Computed values

[r2SCAN + transition-state theory] H interstitial in amorphous InGaZnO4, structure 1, 168 atoms per cell (remark: a learned potential made the glass; not checked against measurements): ratio of the proton's diffusivity to the deuteron's (at 400 °C) = 1.5